Simulation summary

Calculations on K2PdC2 (P-3m1) with DFT-PBE yield an electron effective mass of 0.38 m₀.